crystal & case & theory & remark & saddle-point energy relative to the initial site, ZPE not included [eV] \\
\hline
outward diffusion of C at the Al/Rh-terminated RhAl(110) surface & 1.3 C atoms/nm², from its most stable site 2.15 to 4.3 Å deep to that up to 2.15 Å deep & rev-vdW-DF2 & not checked against measurements; not the effective barrier, as the route passes a lower minimum that would trap the atom & 0.80 \\
outward diffusion of O at the Al-terminated NiAl(100) surface & the most weakly bound atom of an adsorbed layer of 10.6 O atoms/nm² (7 per cell), with the others left on the surface, from its most stable site up to 2.15 Å deep to that on the surface & BEEF-vdW on rescaled rev-vdW-DF2 geometries & not checked against measurements; the layer reconstructs the surface, and other reconstructions may be lower; a whole plane shifted sideways, so it may depend on the slab's size; metastable, as a structure with a displaced host atom lies lower; a lower minimum on the inner side makes the barrier from there higher; the saddle leads to a state with a displaced host atom; not the effective barrier, as the route passes a lower minimum that would trap the atom & 0.02 \\
outward F diffusion at CoAl(110) (Al/Co termination) & the most weakly bound atom of an adsorbed layer of 10.3 F atoms/nm² (7 per cell), with the others left on the surface, from its most stable site 2.15 to 4.3 Å deep to that on the surface & BEEF-vdW on rescaled rev-vdW-DF2 geometries & not checked against measurements; the saddle leads to a state with another adatom moved; not the effective barrier, as the route passes a lower minimum that would trap the atom & 0.04 \\
subsurface H migration toward the (100) surface of Rh & H coverage 10.4 atoms/nm² (6 per cell), most weakly bound atom moving from its most stable subsurface site (depth ≤ 2.15 Å) to its most stable surface site, the rest staying adsorbed & r2SCAN+rVV10 on rescaled rev-vdW-DF2 geometries & not checked against measurements; the saddle leads to a state with another adatom moved; not the effective barrier, as the route passes a lower minimum that would trap the atom & 0.20 \\